Calculated properties

When an O vacancy with added N near the interface of amorphous SiO2 on amorphous InGaZnO4 (model 2) (3.2 Å into the amorphous InGaZnO4 from interface 1) is calculated with HISS (remark: one site in one model; shallow levels aren't counted), the stable charge state at the a-InGaZnO<sub>4</sub> VBM is 1 e and the equilibrium charge state at E<sub>F</sub> = E<sub>C</sub> in a-InGaZnO<sub>4</sub> is -1 e.